{"compound": "bulk Ge (Fd-3m) containing P_Ge defects at a site fraction of 1.85% (8.1×10²⁰ cm⁻³)", "system": "periodic charge-neutral doping, pristine r2SCAN lattice constants, SOC not included, using the L-valley conduction band edge", "method": "r2SCAN", "remark": "not checked against measurements", "energy of the conduction valley at Γ relative to the band edge (undoped host) [eV]": -0.062, "energy of the conduction valley at 0.81 of the way from Γ to X relative to the band edge (undoped host) [eV]": 0.346, "change on doping in the energy of the conduction valley at 0.81 of the way from Γ to X relative to the band edge [eV]": 0.050}
{"compound": "bulk Ge (Fd-3m) containing Tl_Ge defects at a site fraction of 1.56% (6.8×10²⁰ cm⁻³)", "system": "periodic charge-neutral doping, pristine r2SCAN lattice constants, SOC not included, using the L-valley conduction band edge", "method": "TASK on r²SCAN geometries", "remark": "not checked against measurements", "energy of the conduction valley at Γ relative to the band edge (undoped host) [eV]": -0.077, "change on doping in the energy of the conduction valley at Γ relative to the band edge [eV]": 0.006, "energy of the conduction valley at 0.81 of the way from Γ to X relative to the band edge (undoped host) [eV]": 0.439, "change on doping in the energy of the conduction valley at 0.81 of the way from Γ to X relative to the band edge [eV]": -0.009}
{"compound": "bulk Ge (Fd-3m) containing Sn_Ge defects at a site fraction of 1.85% (8.1×10²⁰ cm⁻³)", "system": "periodic charge-neutral doping, pristine r2SCAN lattice constants, SOC not included, using the L-valley conduction band edge", "method": "LAK on r²SCAN geometries", "remark": "not checked against measurements", "energy of the conduction valley at Γ relative to the band edge (undoped host) [eV]": 0.032, "change on doping in the energy of the conduction valley at Γ relative to the band edge [eV]": -0.020, "energy of the conduction valley at 0.81 of the way from Γ to X relative to the band edge (undoped host) [eV]": 0.300, "change on doping in the energy of the conduction valley at 0.81 of the way from Γ to X relative to the band edge [eV]": -0.022}
{"compound": "bulk Ge (Fd-3m) containing As_Ge defects at a site fraction of 1.85% (8.1×10²⁰ cm⁻³)", "system": "periodic charge-neutral doping, pristine r2SCAN lattice constants, SOC not included, using the L-valley conduction band edge", "method": "LAK on r²SCAN geometries", "remark": "not checked against measurements", "energy of the conduction valley at Γ relative to the band edge (undoped host) [eV]": 0.032, "energy of the conduction valley at 0.81 of the way from Γ to X relative to the band edge (undoped host) [eV]": 0.300, "change on doping in the energy of the conduction valley at 0.81 of the way from Γ to X relative to the band edge [eV]": 0.084}
{"compound": "bulk Ge (Fd-3m) containing Pb_Ge defects at a site fraction of 1.56% (6.8×10²⁰ cm⁻³)", "system": "periodic charge-neutral doping, pristine r2SCAN lattice constants, SOC not included, using the L-valley conduction band edge", "method": "LAK on r²SCAN geometries", "remark": "not checked against measurements", "energy of the conduction valley at Γ relative to the band edge (undoped host) [eV]": 0.032, "change on doping in the energy of the conduction valley at Γ relative to the band edge [eV]": 0.005, "energy of the conduction valley at 0.81 of the way from Γ to X relative to the band edge (undoped host) [eV]": 0.301, "change on doping in the energy of the conduction valley at 0.81 of the way from Γ to X relative to the band edge [eV]": -0.001}
{"compound": "Fd-3m Ge with [As_Ge] = 1.4×10²¹ cm⁻³ (3.12% of lattice sites)", "system": "periodic charge-neutral doping, pristine r2SCAN lattice constants, SOC not included, using the L-valley conduction band edge", "method": "TASK on r²SCAN geometries", "remark": "not checked against measurements", "energy of the conduction valley at Γ relative to the band edge (undoped host) [eV]": -0.077, "change on doping in the energy of the conduction valley at Γ relative to the band edge [eV]": -0.115, "energy of the conduction valley at 0.81 of the way from Γ to X relative to the band edge (undoped host) [eV]": 0.439, "change on doping in the energy of the conduction valley at 0.81 of the way from Γ to X relative to the band edge [eV]": 0.005}
{"compound": "bulk Ge (Fd-3m) containing In_Ge defects at a site fraction of 0.463% (2.0×10²⁰ cm⁻³)", "system": "periodic charge-neutral doping, pristine r2SCAN lattice constants, SOC not included, using the L-valley conduction band edge", "method": "TASK on r²SCAN geometries", "remark": "not checked against measurements", "energy of the conduction valley at Γ relative to the band edge (undoped host) [eV]": -0.077, "change on doping in the energy of the conduction valley at Γ relative to the band edge [eV]": 0.006, "energy of the conduction valley at 0.81 of the way from Γ to X relative to the band edge (undoped host) [eV]": 0.439, "change on doping in the energy of the conduction valley at 0.81 of the way from Γ to X relative to the band edge [eV]": -0.008}
{"compound": "bulk Ge (Fd-3m) containing In_Ge defects at a site fraction of 1.85% (8.1×10²⁰ cm⁻³)", "system": "periodic charge-neutral doping, pristine r2SCAN lattice constants, SOC not included, using the L-valley conduction band edge", "method": "TASK on r²SCAN geometries", "remark": "not checked against measurements", "energy of the conduction valley at Γ relative to the band edge (undoped host) [eV]": -0.077, "change on doping in the energy of the conduction valley at Γ relative to the band edge [eV]": 0.004, "energy of the conduction valley at 0.81 of the way from Γ to X relative to the band edge (undoped host) [eV]": 0.439, "change on doping in the energy of the conduction valley at 0.81 of the way from Γ to X relative to the band edge [eV]": -0.021}
{"compound": "Ge (Fd-3m) with Al on 3.12% of the Ge sites (1.4×10²¹ cm⁻³)", "system": "periodic array of neutral dopants, at the undoped r2SCAN lattice, no spin-orbit coupling, conduction band edge taken at L", "method": "TASK on r²SCAN geometries", "remark": "not checked against measurements", "energy of the conduction valley at Γ relative to the band edge (undoped host) [eV]": -0.077, "change on doping in the energy of the conduction valley at Γ relative to the band edge [eV]": 0.066, "energy of the conduction valley at 0.81 of the way from Γ to X relative to the band edge (undoped host) [eV]": 0.439, "change on doping in the energy of the conduction valley at 0.81 of the way from Γ to X relative to the band edge [eV]": -0.068}
{"compound": "Ge (Fd-3m) with In on 3.12% of the Ge sites (1.4×10²¹ cm⁻³)", "system": "periodic array of neutral dopants, at the undoped r2SCAN lattice, no spin-orbit coupling, conduction band edge taken at L", "method": "HSE06 on r²SCAN geometries", "remark": "not checked against measurements", "energy of the conduction valley at Γ relative to the band edge (undoped host) [eV]": -0.047, "change on doping in the energy of the conduction valley at Γ relative to the band edge [eV]": 0.011, "energy of the conduction valley at 0.81 of the way from Γ to X relative to the band edge (undoped host) [eV]": 0.323, "change on doping in the energy of the conduction valley at 0.81 of the way from Γ to X relative to the band edge [eV]": -0.024}
{"compound": "bulk Ge (Fd-3m) containing Bi_Ge defects at a site fraction of 1.56% (6.8×10²⁰ cm⁻³)", "system": "periodic charge-neutral doping, pristine r2SCAN lattice constants, SOC not included, using the L-valley conduction band edge", "method": "TASK on r²SCAN geometries", "remark": "not checked against measurements", "energy of the conduction valley at Γ relative to the band edge (undoped host) [eV]": -0.077, "change on doping in the energy of the conduction valley at Γ relative to the band edge [eV]": 0.024, "energy of the conduction valley at 0.81 of the way from Γ to X relative to the band edge (undoped host) [eV]": 0.439, "change on doping in the energy of the conduction valley at 0.81 of the way from Γ to X relative to the band edge [eV]": -0.021}
{"compound": "bulk Ge (Fd-3m) containing C_Ge defects at a site fraction of 0.463% (2.0×10²⁰ cm⁻³)", "system": "periodic charge-neutral doping, pristine r2SCAN lattice constants, SOC not included, using the L-valley conduction band edge", "method": "LAK on r²SCAN geometries", "remark": "not checked against measurements", "energy of the conduction valley at Γ relative to the band edge (undoped host) [eV]": 0.032, "change on doping in the energy of the conduction valley at Γ relative to the band edge [eV]": -0.176, "energy of the conduction valley at 0.81 of the way from Γ to X relative to the band edge (undoped host) [eV]": 0.301, "change on doping in the energy of the conduction valley at 0.81 of the way from Γ to X relative to the band edge [eV]": 0.025}
{"compound": "Fd-3m Ge with [P_Ge] = 1.4×10²¹ cm⁻³ (3.12% of lattice sites)", "system": "periodic charge-neutral doping, pristine r2SCAN lattice constants, SOC not included, using the L-valley conduction band edge", "method": "TASK on r²SCAN geometries", "remark": "not checked against measurements", "energy of the conduction valley at Γ relative to the band edge (undoped host) [eV]": -0.077, "change on doping in the energy of the conduction valley at Γ relative to the band edge [eV]": -0.084, "energy of the conduction valley at 0.81 of the way from Γ to X relative to the band edge (undoped host) [eV]": 0.439, "change on doping in the energy of the conduction valley at 0.81 of the way from Γ to X relative to the band edge [eV]": 0.016}
{"compound": "bulk Ge (Fd-3m) containing Bi_Ge defects at a site fraction of 0.781% (3.4×10²⁰ cm⁻³)", "system": "periodic charge-neutral doping, pristine r2SCAN lattice constants, SOC not included, using the L-valley conduction band edge", "method": "HSE06 on r²SCAN geometries", "remark": "not checked against measurements", "energy of the conduction valley at Γ relative to the band edge (undoped host) [eV]": -0.041, "change on doping in the energy of the conduction valley at Γ relative to the band edge [eV]": 0.009, "energy of the conduction valley at 0.81 of the way from Γ to X relative to the band edge (undoped host) [eV]": 0.322, "change on doping in the energy of the conduction valley at 0.81 of the way from Γ to X relative to the band edge [eV]": 0.007}
{"compound": "bulk Ge (Fd-3m) containing Sn_Ge defects at a site fraction of 0.781% (3.4×10²⁰ cm⁻³)", "system": "periodic charge-neutral doping, pristine r2SCAN lattice constants, SOC not included, using the L-valley conduction band edge", "method": "LAK on r²SCAN geometries", "remark": "not checked against measurements", "energy of the conduction valley at Γ relative to the band edge (undoped host) [eV]": 0.032, "change on doping in the energy of the conduction valley at Γ relative to the band edge [eV]": 0.005, "energy of the conduction valley at 0.81 of the way from Γ to X relative to the band edge (undoped host) [eV]": 0.300, "change on doping in the energy of the conduction valley at 0.81 of the way from Γ to X relative to the band edge [eV]": -0.007}
{"compound": "bulk Ge (Fd-3m) containing Si_Ge defects at a site fraction of 1.56% (6.8×10²⁰ cm⁻³)", "system": "periodic charge-neutral doping, pristine r2SCAN lattice constants, SOC not included, using the L-valley conduction band edge", "method": "TASK on r²SCAN geometries", "remark": "not checked against measurements", "energy of the conduction valley at Γ relative to the band edge (undoped host) [eV]": -0.077, "change on doping in the energy of the conduction valley at Γ relative to the band edge [eV]": 0.026, "energy of the conduction valley at 0.81 of the way from Γ to X relative to the band edge (undoped host) [eV]": 0.439, "change on doping in the energy of the conduction valley at 0.81 of the way from Γ to X relative to the band edge [eV]": -0.018}